1. RuO4 adsorbed on β-Si3N4(0001) with 6.0 NH2 and 6.0 NH per nm², coverage 0.67 per nm², intact: r2SCAN+rVV10 (remark: the gap nearly closes, so it's sensitive to the cell and method) shortest nonbonded distance from adsorbate Ru to surface N 3.69 Å, largest change in Ru-O bond length on adsorption 0.014 Å